Calculated properties

freestanding Hf<sub>0.5</sub>Zr<sub>0.5</sub>O<sub>2</sub> membrane with (001) faces and 6 cation layers, derived from the polar oIII polymorph (Pca2_1), polar axis c, Hf and Zr in alternate planes, 1×2 cell, with 2 × (OH⁻ added on the positive face and H⁺ added on the negative face), doped with 1 Ta for Hf and 1 N for O per 53 Å² cell, dopants in the outermost cation layer at the polarization's positive face by one-shot HSE06 on r2SCAN+rVV10 orbitals and geometries (remark: the same calculation in r2SCAN+rVV10 missed its lab check; includes a lasting rearrangement of the host) => segregation energy from the film center, negative if favorable -1.388 eV per Ta